Calculated properties

Calculations on a defect pair of interstitial hydrogen and a calcium-on-zirconium substitution in baddeleyite (zirconia) (charge 0, spin 1/2, about C1 symmetry, nucleus: Zr with 7 O at 2.05 to 2.32 Å, 2.14 Å from the atom with the most spin) with PBEsol on HSE06 geometries (remark: this charge is never the stable one) yield a quadrupole coupling eQVzz/h of ⁹¹Zr of 22.3 MHz and a net spin on the atom (in its Voronoi cell) of -0.006 electrons.